First-principles data

At the HSE06 level, ordered Mg₀.₂₅Zn₀.₇₅Te(112̄0) surface [P3m1, trigonal] (8.7 Å film) shows an IP of 6.0 eV.
According to HISS, ordered Ga₀.₆Al₀.₄P₀.₆Sb₀.₄(1 0 0) surface [Imm2, orthorhombic] (8.1 Å film) has an IP of 5.8 eV.
At the r²SCAN+rVV10 level, Rb₂MnHgCl₆(1 0 0) surface [Fm3̄m, cubic] (7.2 Å film) (remark: not the ground state; doubtful: the run may have ended in a false, metastable or unconverged electronic or spin state) shows an IP of 6.3 eV.
According to HSE06, Li₂TlAsS₄(1 0 0) surface [I4̄2m, tetragonal] (9.9 Å film) has an IP of 6.5 eV.
According to HISS, a (112̄0)-oriented slab of gadolinium oxide (Gd₂O₃) (about 7 Å thick, with Ga for the outermost Gd) has an IP of 8.1 eV.
At the PBEsol level, the (0 0 1) surface of potassium uranate (K₂UO₄) [I4/mmm, tetragonal] (19.8 Å film) shows an IP of 4.0 eV.
At the HSE06 level, the (1 0 1) surface of rubidium calcium chloride (RbCaCl₃) [P4/mbm, tetragonal] (8.7 Å film) shows an IP of 8.0 eV.
At the r²SCAN+D3(BJ) level, the (1 0 0) surface of bismuth orthoborate (BiBO₃) [P2₁/c, monoclinic] (12.4 Å film) shows an IP of 5.9 eV.
At the HSE06 level, a 2D slab of ScSiSe₃ shows an IP of 6.8 eV.
At the vdW-DF3-opt1 level, a (111)-oriented slab of Rb₂ZrBr₆ (about 12 Å thick (on the ordered crystal's own axes)) shows an IP of 6.4 eV.
At the HLE17 level, a 2D slab of ZrSn₂S₂Se₄ [Cm, monoclinic] (1 layer) (remark: doubtful) shows an IP of 7.6 eV.
According to LDA, NaSnF₂Br(0 1 0) surface [P2₁/m, monoclinic] (6.1 Å film) has an IP of 5.8 eV.
At the BLYP level, the (111) surface of Cs2MnBr6 [Fm-3m] (12.2 Å film) shows an IP of 5.4 eV.
According to LDA, the (110) surface of Na2HgSe2 [I4/mmm] (9.0 Å film) has an IP of 5.3 eV.
At the MS0 level, MgTl₂Cl₄(0 0 1) surface [C2/m, monoclinic] (15.1 Å film) shows an IP of 6.4 eV.
According to HSE06, the (100) surface of MgHg2Zn2Te5 [I-4m2] (6.7 Å film) has an IP of 5.4 eV.
According to HISS, a 2D slab of Ag₂RuBr₆ [R3̄, rhombohedral] (1 layer) has an IP of 7.5 eV.
At the PBEsol level, K₂HgGeSe₄(1 0 0) surface [I4̄2m, tetragonal] (11.9 Å film) shows an IP of 5.5 eV.
According to HSE12s, Mg₂NF(0 0 1) surface [I4₁/amd, tetragonal] (5.0 Å film) has an IP of 4.4 eV.
At the r²SCAN level, the (0 1 0) surface of sodium nickel oxide (NaNiO₂) [P2₁/c, monoclinic] (13.5 Å film) shows an IP of 4.2 eV.
At the HISS+SOC level, CdHg₂STe₂(1 0 0) surface [Imm2, orthorhombic] (8.9 Å film) shows an IP of 5.7 eV.
At the EV93 level, ordered Hg₀.₂₅Zn₀.₇₅S₀.₂₅Se₀.₇₅(0 1 0) surface [Cm, monoclinic] (4.0 Å film) shows an IP of 5.4 eV.
At the LDA level, diamond cubic silicon(3 1 1) surface [Fd3̄m, cubic] (9.8 Å film, hydrogen-capped) shows an IP of 5.1 eV.
At the MS0 level, the (001) surface of CaGeO3 [C2/c] (10.7 Å film) shows an IP of 5.8 eV.